Computed values

Compound & Space group & Functional & Result \\
\hline
La₃V₂N₆ & I4/mmm & DFT (r2SCAN) & plasma energy (a) 3.1 eV; plasma energy (c) 0.69 eV \\
Zr₃NiO & Cmcm & DFT (r2SCAN) & plasma energy 3.3 eV; root mean square Fermi speed 0.33 ×10⁶ m/s; coupling weighted logarithmic mean phonon energy 14 meV; coupling weighted root mean square phonon energy 20 meV; lambda times mean square phonon energy 250 meV²; phonon energy below which half of lambda lies 17 meV \\
NdNiGa & Pnma & DFT (r2SCAN) & plasma energy 2.7 eV; root mean square Fermi speed 0.31 ×10⁶ m/s; states of both spins at Fermi level 0.58 per eV per atom; electron phonon coupling lambda 0.52; transport electron phonon coupling 0.53; phonon energy below which half of the transport coupling lies 12 meV \\
LaMg₂ & P6₃/mmc & DFT (r2SCAN) & plasma energy 2.4 eV; root mean square Fermi speed 0.26 ×10⁶ m/s; states of both spins at Fermi level 0.99 per eV per atom; electron phonon coupling lambda 0.81; transport electron phonon coupling 0.78; phonon energy below which half of the transport coupling lies 6.9 meV \\